formula; symmetry; system; theory; remark; result
amorphous ternary oxide containing indium and zinc in a mole ratio of 1 to 1; -; "O atom (bonded to 2 In and 1 Zn; 3.79 Å from the defect) at an O vacancy (charge 0; the missing O was bonded to 3 In and 1 Zn; nearest metals Zn at 1.9 Å, In at 2.1 Å, In at 2.2 Å, In at 2.7 Å and Zn at 3.3 Å)"; DFT (r2SCAN); "not checked against measurements; a learned potential made the glass; the structure isn't a minimum in HSE06; it may ionize in a larger cell; with the core hole its sign may differ"; "initial-state ΔBE(O 1s) vs. the O mean in the defect-free film -0.54 eV; change in the atom's initial-state O 1s binding energy on introducing the defect -0.01 eV"
SiCH3* → CH3* + Si* step on the Si-terminated NiSi2(111) slab; -; -; r²SCAN+rVV10//rev-vdW-DF2; the same calculation in rev-vdW-DF2 missed its lab check; activation energy from the adsorbed reactant 1.12 eV
the gas-phase reaction Ru(Me-amd)2(CO)2 + H2 → RuH(Me-amd)(CO)2 + HMe-amd; -; Me-amd: N,N'-dimethylacetamidinato; transition-state theory on CCSD(T)//PBE0-D3(BJ); "not checked against measurements; oxidative addition wasn't searched"; "log10 of the reaction frequency per molecule (s⁻¹) in 100 Pa of co-reactant at 200 °C -7.3; log10 of the reaction frequency per molecule (s⁻¹) in 100 Pa of co-reactant at 300 °C -5.3; log10 of the reaction frequency per molecule (s⁻¹) in 100 Pa of co-reactant at 400 °C -3.8"
monoclinic HfO2; -; Ta interstitial, net spin 1 μB at charge +2 and 0 μB at charge +1; HSE06 + one-dimensional multiphonon theory; "other routes probably dominate; near or past the s-wave limit, so it only shows fast capture; such values missed their lab check badly, and real capture can be far faster"; "direct NMP electron capture cross section, 300 K, charge state +2 2e-15 cm²; direct NMP electron capture cross section, 150 K, charge state +2 1.5e-15 cm²; direct NMP electron capture cross section, 450 K, charge state +2 3.7e-15 cm²; C_n (300 K, direct multiphonon capture, defect charge q = +2 before capture) 1.9e-08 cm³/s; local Arrhenius activation energy of the electron-capture cross-section σ_n at about 300 K, trap charge +2 before capture 0.03 eV"
the bcc Mo(110) / 3.6 H atoms per nm² / bcc Mo(110) junction; -; listed from the bottom up, close-packed rows parallel; DFT (r2SCAN); "this method missed its lab check; an idealized interface"; W_sep at the weakest cut 5.29 J m⁻²
otherwise H-terminated 4H-SiC(000-1) with bilayer steps; -; "reaction SiH2Cl* + H* → SiH2* + HCl(g) (elimination from an adsorbed fragment; the group's Cl leaves with the other site's H, and its Si atom bonds to that site) at an atom of a step's edge and the lower terrace's nearest (Si-SiH2Cl and C-H), 2.62 nm² cell"; r²SCAN+rVV10; -; "TS distance between the Cl and H atoms that become bonded 1.77 angstrom; TS distance between the Si and C atoms that become bonded 2.09 angstrom; R(Si-Cl) in the transition-state geometry, bond broken 3.03 angstrom; R(C-H) in the transition-state geometry, bond broken 1.39 angstrom; lower bound on the TS imaginary frequency 961 1/cm"
Cu; Fm-3m; in uniaxial strain normal to (100), lateral lattice held; DFT (r2SCAN); -; small-strain longitudinal modulus 202 GPa
a-InGaZnO4 at a low density of 4.75 g/cm³; -; "O atom (bonded to 2 In and 1 Ga; 3.62 Å from the defect) at an O vacancy (charge +2; the missing O was bonded to 3 In; nearest metals In at 2.2 Å, In at 2.3 Å, In at 2.6 Å, Ga at 3.3 Å and Zn at 3.7 Å)"; DFT (r2SCAN); "such values missed their lab check; a learned potential made the glass; includes a lasting rearrangement of the glass"; "NQCC C_Q for ¹⁷O 5.29 MHz; η_Q 0.58"
amorphous ternary oxide containing indium and zinc in a mole ratio of 1 to 2; -; "O atom (bonded to 2 In and 2 Zn; 2.49 Å from the defect) at an O vacancy holding two H (charge 0; as two H on metals; the missing O was bonded to 2 In and 2 Zn; nearest metals Zn at 1.9 Å, In at 2.1 Å, In at 2.2 Å, Zn at 3.0 Å and Zn at 3.3 Å)"; DFT (r2SCAN); "such values missed their lab check; a learned potential made the glass"; "NQCC C_Q for ¹⁷O 1.94 MHz; η_Q 0.82"
Ti_Rh in Rh(100) (site depth 1.8 Å); -; -; r²SCAN+rVV10 on rescaled rev-vdW-DF2 geometries; the same calculation in rev-vdW-DF2 missed its lab check on pure metals; "E_f(Ti_Rh) with respect to solid Ti and Rh -2.86 eV; segregation energy E_seg with respect to the same type of site at a depth of 3.7 Å (negative if this site is favoured) -0.51 eV"
electron-induced heterolytic cleavage SbCl3(NH3) → SbCl2(NH3)⁺ + Cl⁻ in the gas phase; -; -; ωB97M-V//ωB97X-D3(BJ); not checked against measurements; thermochemical reaction threshold ΔE(0 K) 6.37 eV
clean β-Si3N4(0001) slab; -; "C atom (in C9H24HfN3; bonded to 3 H, C and Hf) of the adsorbed product of the step Hf(NEtMe)4 → Hf(NEtMe)3* + NEtMe*, coverage 0.67 per nm²"; r²SCAN on r²SCAN+rVV10 geometries; "the surface is metastable, as it has a lower form; the product may have lower forms"; "Bader effective charge of carbon in the ground state -0.21 e; q_Bader(C) with the core hole (hole charge included) -1.20 e; adsorbate Bader electron gain in the core-hole state (overstates charge transfer) 0.16"